{"formula": "TmFeO3", "sg": "Pnma", "case": "(001) surface, ending in O over 2 O and Tm, from the bulk band edges", "xc": "r2SCAN+U", "remark": "4f levels left out", "ionization energy [eV]": 5.55}
{"formula": "cubic Ta4GaSe8(110) surface", "sg": "No. 216", "case": "terminated by 2 Se, with Ta beneath", "xc": "r²SCAN", "tensile surface stress averaged over directions [N/m]": 0.2}